First-principles data

Crystal & Symmetry & System & Method & Remark & Result \\
\hline
MgLaPd2Ge2 & P-3m1, #164 & - & PBEsol & - & near-Fermi-level density of states (DOS, window half-width ≈ 0.2 eV) 0.553 states/eV per atom; GH 43.60 GPa; Hill Young's modulus EH 114.5 GPa; C11 188.9 GPa; C12 84.13 GPa; C13 62.24 GPa \\
Ti2Sn & P63/mmc, #194 & - & LDA & - & near-Fermi-level density of states (DOS, window half-width ≈ 0.2 eV) 0.591 states/eV per atom \\
TiPtAl2 & P4/mmm & - & r2SCAN & - & near-Fermi-level density of states (DOS, window half-width ≈ 0.2 eV) 0.473 states/eV per atom; Fermi-surface average of vF 5.058 10⁵ m/s; GH 80.10 GPa; Hill Young's modulus EH 206.4 GPa; C11 257.4 GPa; C12 120.5 GPa \\
ordered LiHgP0.5Sb0.5 & R3m, #160 & ε_[1-100] = -1%, uniaxial & PBEsol & - & near-Fermi-level density of states (DOS, window half-width ≈ 0.2 eV) 0.098 states/eV per atom; ΔE vs. the undeformed cell 0.358 meV/atom; uniaxial stress (+ tensile, − compressive) -0.533 GPa \\
Sc2Ni2Ge & Immm, #71 & (010) in-plane biaxial strain of +2% & LDA & - & near-Fermi-level density of states (DOS, window half-width ≈ 0.2 eV) 0.690 states/eV per atom; ΔE vs. the undeformed cell 8.512 meV/atom; average in-plane stress (σxx + σyy)/2 (tensile > 0) 4.572 GPa \\
Pt2Cu5Ni & I4/mmm, #139 & +2% biaxial (100) strain at constant perpendicular cell length & HSE06 & doubtful: the average over energy may be far from the value at the Fermi level itself, and can even change the other way & near-Fermi-level density of states (DOS, window half-width ≈ 0.2 eV) 0.370 states/eV per atom \\
Pt2NiRu5 & I4/mmm, #139 & in the unit cell of Co2NiRu5 & r2SCAN & - & near-Fermi-level density of states (DOS, window half-width ≈ 0.2 eV) 1.098 states/eV per atom \\
PdGa2 & I4/mcm, #140 & - & LDA & - & near-Fermi-level density of states (DOS, window half-width ≈ 0.2 eV) 0.379 states/eV per atom \\
MgZrAg & P4/nmm & - & r²SCAN-L & - & near-Fermi-level density of states (DOS, window half-width ≈ 0.2 eV) 0.377 states/eV per atom \\
Cu2In3 & P-3m1, #164 & - & WC & - & near-Fermi-level density of states (DOS, window half-width ≈ 0.2 eV) 0.400 states/eV per atom \\
TiAl2 & P2/m, #10 & - & HSE03 & - & near-Fermi-level density of states (DOS, window half-width ≈ 0.2 eV) 0.396 states/eV per atom \\
Ba2GaSi3 & Pmm2, #25 & - & mBEEF & - & near-Fermi-level density of states (DOS, window half-width ≈ 0.2 eV) 0.430 states/eV per atom \\
La2Pt & I4/mcm & on the lattice of La2Ni & r2SCAN & - & near-Fermi-level density of states (DOS, window half-width ≈ 0.2 eV) 1.012 states/eV per atom; ħω_p (directional average) 3.594 eV; Drude ħω_p (ab-plane component) 3.127 eV; intraband plasma frequency ωp (E ∥ c) 4.382 eV; direction-averaged ρλ 16.25 10⁻¹⁶ Ω m²; product of resistivity and electron mean free path in the ab plane 19.40 10⁻¹⁶ Ω m² \\
WC-type NbN & P-6m2 & +2.4% shear strain between [11-20] and [0001] & optB88-vdW & - & near-Fermi-level density of states (DOS, window half-width ≈ 0.2 eV) 0.130 states/eV per atom; ΔE vs. the undeformed cell 4.145 meV/atom; shear stress τ 4.970 GPa \\
TiHfCAs & P63mc & on the lattice of TiNbCAs & HSE12+SOC & - & near-Fermi-level density of states (DOS, window half-width ≈ 0.2 eV) 0.415 states/eV per atom \\
BaLuPd2P2 & P-3m1, #164 & - & LDA & - & near-Fermi-level density of states (DOS, window half-width ≈ 0.2 eV) 0.277 states/eV per atom \\
CoCuGa2 & I-4m2, #119 & - & r2SCAN & - & near-Fermi-level density of states (DOS, window half-width ≈ 0.2 eV) 0.341 states/eV per atom; Fermi-surface average of vF 5.210 10⁵ m/s; GH 55.41 GPa; Hill Young's modulus EH 148.9 GPa; Hill-averaged Poisson ratio 0.343 \\
Ti2NiAg & P4/mmm & on the lattice of Sc2NiAg & WC & - & near-Fermi-level density of states (DOS, window half-width ≈ 0.2 eV) 1.605 states/eV per atom; Fermi-surface average of vF 1.865 10⁵ m/s; near-EF spin polarization 33.93 %; largest on-site spin moment 0.525 μB \\
Ta2SiP & P4mm, #99 & - & AM05 & - & near-Fermi-level density of states (DOS, window half-width ≈ 0.2 eV) 0.479 states/eV per atom; Fermi-surface average of vF 4.364 10⁵ m/s \\
Ti2VMoN2 & Imm2, #44 & ε_[001] = -2%, uniaxial & HISS+SOC & - & near-Fermi-level density of states (DOS, window half-width ≈ 0.2 eV) 0.378 states/eV per atom \\
Fe2Pd2Al & R-3m, #166 & - & HISS & - & near-Fermi-level density of states (DOS, window half-width ≈ 0.2 eV) 0.380 states/eV per atom; near-EF spin polarization -48.36 %; largest on-site spin moment 3.288 μB \\
Mg3Cu2In & P4/mmm, #123 & in the unit cell of Mg3Au2In & r2SCAN & - & near-Fermi-level density of states (DOS, window half-width ≈ 0.2 eV) 0.302 states/eV per atom \\
CdAg6Al & P-6m2, #187 & - & HISS & - & near-Fermi-level density of states (DOS, window half-width ≈ 0.2 eV) 0.266 states/eV per atom \\
RuPtGa2 & P4/mmm, #123 & - & LDA & - & near-Fermi-level density of states (DOS, window half-width ≈ 0.2 eV) 0.289 states/eV per atom; Fermi-surface average of vF 5.583 10⁵ m/s \\
Ru3Co2Al5 & P4/mmm, #123 & - & PBEsol & doubtful: the k-mesh, or the interpolation on it, may be too coarse & near-Fermi-level density of states (DOS, window half-width ≈ 0.2 eV) 0.651 states/eV per atom \\
Zr2SnN & P63/mmc & - & PBEsol & - & near-Fermi-level density of states (DOS, window half-width ≈ 0.2 eV) 0.424 states/eV per atom; GH 77.20 GPa; Hill Young's modulus EH 198.0 GPa; C11 232.8 GPa; C12 101.6 GPa; C13 109.2 GPa \\
PtNiSi & F-43m & on the lattice of PtPdSi & HSE06 & doubtful & near-Fermi-level density of states (DOS, window half-width ≈ 0.2 eV) 0.412 states/eV per atom; largest on-site spin moment 0.016 μB \\
HfNbCGa & P63mc, #186 & in the unit cell of HfNbCSn & MS2 & - & near-Fermi-level density of states (DOS, window half-width ≈ 0.2 eV) 0.311 states/eV per atom \\
Sc4C2SbP & P-6m2 & - & r²SCAN+rVV10 & - & near-Fermi-level density of states (DOS, window half-width ≈ 0.2 eV) 0.223 states/eV per atom \\
Mo2Cr3Fe & R-3m, #166 & ε_[11-20] = +3%, uniaxial & PBEsol & - & near-Fermi-level density of states (DOS, window half-width ≈ 0.2 eV) 1.512 states/eV per atom; ΔE vs. the undeformed cell 9.569 meV/atom; uniaxial stress (+ tensile, − compressive) 8.029 GPa \\
dicobalt silicide & P63/mmc, #194 & - & LDA & - & near-Fermi-level density of states (DOS, window half-width ≈ 0.2 eV) 0.876 states/eV per atom \\
SrNi2As2 & I4/mmm & +1.5% biaxial strain in the (100) plane & WC & - & near-Fermi-level density of states (DOS, window half-width ≈ 0.2 eV) 0.581 states/eV per atom \\